Computed values

[r2SCAN+rVV10] cluster of 4 Ag atoms on α-cristobalite SiO2(101) terminated by 2.4 OSi(CH3)3 and 2.4 OH groups per square nanometer, lowest-energy structure lying parallel to the surface (remark: may include a change of the surface itself; an atom lies within the surface; the flat form isn't level): minimum intra-cluster Ag-Ag bond length = 2.61 angstrom, shortest distance to a surface H atom = 2.31 angstrom, Σq_Bader over the cluster atoms = 0.16 e, μ_spin(cluster), Hirshfeld = 0.0 Bohr magnetons, E_adh, frozen free-cluster reference (positive = bound) = 1.82 eV